DFT results

S at the Σ5 (001) twist grain boundary in bcc Mo (interstitial, 1.01 solute atoms per nm²) was studied in r2SCAN + Landauer transport (remark: this method missed its lab check on pure metals' clean boundaries; may not be converged), where its Δγ_GB (specific resistance change from the clean GB) equals 0.070 fΩ m², its specific resistance equals 1.19 fΩ m², its mean probability of electron backscattering at the interface equals 59.5 % and its area-normalised Landauer conductance, G/A equals 0.5007 ×10¹⁵ S/m².
Within LAK + Landauer transport, the Al-on-Ni substitutional defect at a CsCl-type NiAl asymmetric grain boundary (Σ27, 35.4°, (1 4̄ 1)/(1̄1 4̄ 5)) (lowest arrangement found, 7.66 antisite atoms per nm²) (remark: the same calculation in r2SCAN missed its lab check on pure metals' clean boundaries; includes any change in the boundary's own structure; may depend on the cell's size) is found to have a Δγ_GB (specific resistance change from the clean GB) of 0.567 fΩ m².
N at the (11-24)[1-100] symmetric tilt grain boundary in hcp Ru (interstitial, 1.55 solute atoms per nm²) was studied in r2SCAN + Landauer transport (remark: this method missed its lab check on pure metals' clean boundaries; may not be converged), where its Δγ_GB (specific resistance change from the clean GB) equals -0.094 fΩ m², its specific resistance equals 0.649 fΩ m², its mean probability of electron backscattering at the interface equals 53.4 % and its area-normalised Landauer conductance, G/A equals 0.8226 ×10¹⁵ S/m².
P at the Σ9 (221)[11̄0] symmetric tilt grain boundary in fcc Cu (substituting for Cu, 5.21 solute atoms per nm²) was studied in PBEsol + Landauer transport (remark: the same calculation in r2SCAN missed its lab check on pure metals' clean boundaries; may not be converged), where its Δγ_GB (specific resistance change from the clean GB) equals 0.263 fΩ m², its specific resistance equals 0.510 fΩ m², its mean probability of electron backscattering at the interface equals 36.7 % and its area-normalised Landauer conductance, G/A equals 0.7205 ×10¹⁵ S/m².
Within r2SCAN + Landauer transport, the H-doped Σ7 (321)[1̄11] symmetric tilt grain boundary of fcc Rh (interstitial, 1.23 solute atoms per nm²) (remark: this method missed its lab check on pure metals' clean boundaries; may not be converged) is found to have a Δγ_GB (specific resistance change from the clean GB) of -0.003 fΩ m², a specific resistance of 0.500 fΩ m², a mean probability of electron backscattering at the interface of 53.6 % and an area-normalised Landauer conductance, G/A of 1.072 ×10¹⁵ S/m².